DFT results

We ran HSE06 hybrid DFT on NaAlSb4 (No. 62) and found that its calculated band gap is 0.55 eV.
When Mo5Si2N4Te6S2 (P3) is calculated with HSE06 hybrid DFT, the volume is 20.8 Å³/atom.
We ran r2SCAN meta-GGA on TaVPt4 (No. 47) and found that its largest atomic moment is 1.28 μB, its magnetisation is 0.00 T, its size of the spin polarisation at Fermi level is 0.00 % and its lead of parallel spins over the best other order is -80 meV per magnetic atom.
We ran r2SCAN meta-GGA on Zn5Ga4Al (P4/mmm) and found that its root-mean-square Fermi velocity is 14.97 10⁵ m/s, its plasma frequency along a is 11.27 eV, its plasma frequency along b is 11.27 eV and its plasma frequency along c is 9.49 eV.
When Hf3Sn5S12 (Pm) is calculated with r2SCAN+rVV10, the volume is 23.7 Å³/atom.
When Sr9Cd4Bi8Te (No. 55) (temperature: 300) is calculated with Boltzmann equation in r2SCAN+rVV10, the mean width of the phonons, as a share of their frequency, in r2SCAN with dispersion forces at 300 K is 3.6 % and the share of the lattice thermal conductivity that is tunnelling between modes in r2SCAN with dispersion forces at 300 K is 34 %.
We ran r2SCAN meta-GGA on GaAl(BO3)2 (No. 13) and found that its net moment is 0.00 μB/atom.
We ran r2SCAN+U on Nd3Ni2TaO9 (P21/c) and found that its free path beyond which half of the heat is carried at 300 K by the Boltzmann equation in r2SCAN+U is 39.6 nm and its share of the heat-carrying phonons' scattering that is by four-phonon collisions at 300 K by the Boltzmann equation in r2SCAN+U is 5.2 %.